{"formula": "hydroxylated α-cristobalite SiO2(101) (single silanols, 4.9 OH/nm²)", "case": "C atom (in CHCl3MoO2; bonded to H and 2 O) of the adsorbed product of the step O-MoCl4* + HCOOH → O-MoCl3(O2CH)* + HCl (earlier: MoCl5 binds at O-H and loses Cl as HCl), surface coverage 0.61 nm⁻²", "xc": "r²SCAN on r²SCAN+rVV10 geometries", "remark": "the product may have lower forms; less sure, as electrons probably drifted into a level that the hole pulls down", "Bader charge of C (with the core hole, counting its charge) [e]": 0.45, "local spin moment of C (with the core hole) [μB]": 0.14, "adsorbate's gain of Bader electrons with the core hole (which overstates the charge transfer)": 0.19}